Calculated properties

With GGA-PBEsol, we obtain for a (001) film of Au2Ag8Zn (about 12 Å thick (on the ordered crystal's own axes), with Cu for the outermost Ag) a work function of 4.6 eV. With HSE06, we obtain for a neutral boron interstitial (B_{i}) in Zr7TiN8 [P4/mmm] (32-atom cell) a density of states within about 0.4 eV of the Fermi level of 0.251 states/eV per atom. Calculations on Al5Ga3As6Sb2 [Cm] with SCAN+rVV10 yield a calculated band gap of 0.5 eV. Calculations on a neutral cadmium-site vacancy (V_{Cd}) (site 2 of 2) in Cd2HgSe3 [R3] (24-atom cell, from the pure elements) with r²SCAN yield a formation energy of 3.6 eV. With r²SCAN, we obtain for N substituting for S (site 1 of 3) in a sheet of TaWS3Se (1 in 18) a substitution energy of 1.6 eV. Calculations on a neutral native aluminum interstitial (Al_{i}) in BaAgAlH6 [F-43m] (36-atom cell, from the pure elements) with vdW-DF (remark: doubtful: it includes the strain energy of another functional's geometry) yield a formation energy of 1.5 eV. Calculations on a slab model of the (110) surface of AgIn5 (about 9 Å thick, with Zn for the outermost In) with HSE06 yield a calculated band gap of 0.0 eV. With HSE06, we obtain for germanium incorporated on the indium sublattice (Ge_{In}) in wolframite-type InNbO4 (1 in 4) a calculated widest gap near the Fermi level of 3.816 eV and a calculated gap between filled and empty levels of 0.000 eV. With HSE12s, we obtain for platinum incorporated on the nickel sublattice (Pt_{Ni}) (site 1 of 2) in Ni3Al2 [Fdd2] (1 in 18) a density of states within about 0.4 eV of the Fermi level of 0.360 states/eV per atom. With DD-RSH-CAM, we obtain for CsRbMgFeH6 [P3m1] a calculated band gap of 6.8 eV. Calculations on the (001) face of Ta3WRu2 [Imma] (20.1 Å film) with HISS (remark: doubtful: it includes the strain energy of another functional's geometry) yield a surface energy of 3.4 J/m². Calculations on the (11-20) face of La6Co2Pd [P-31m] (13.9 Å film) with r2SCAN+rVV10 yield a surface energy of 1.0 J/m². With LDA, we obtain for Hf2PdGe2 [P4/mbm] (remark: doubtful: it includes the strain energy of another functional's geometry) a formation energy of -0.7 eV per atom. Calculations on the (110) face of BaSr3Zn2 [C2/m] (8.6 Å film) with r²SCAN yield a work function of 2.5 eV. Calculations on the (10-10) face of MgNi3 [P63/mmc] (8.9 Å film) with HSE06 yield a net magnetic moment of 0.5 μB per atom. With PET-MAD-S 1.6 (machine-learned potential), we obtain for HgPbSn4TeSSe4 [Cmmm] a volume of 28 Å³ per atom.